First-principles data

formula & case & method & remark & result \\
\hline
α-cristobalite SiO$_{2}$(101) hydroxylated with 4.9 single silanols per nm², with Cl in place of 0.6 OH per nm² & reaction OH(surface) + HCl(g) → Cl(surface) + H2O(g), 1.63 nm² cell & HSE06//r2SCAN+rVV10 & not checked against measurements & average reaction energy from zero to this coverage 0.16 eV \\
bare amorphous InGaZnO4 & C atom (bonded to 3 H and C) of intact adsorbed acetic acid, coverage 0.86 per nm² & r2SCAN ΔSCF on r2SCAN+rVV10 geometries & not checked against measurements; one small patch, and a learned potential made the glass; at best metastable, as a reacted form is lower & ΔE$_{B}$(C 1s) relative to C coordinated by 3 H and one C in AcOH gas -0.46 eV; initial-state C 1s binding energy shift with respect to C bound to 3 H and another C in gaseous AcOH 0.65 eV; C 1s BE shift due to final-state effects (ref. C bound to 3 H and C in AcOH vapour) -1.11 eV \\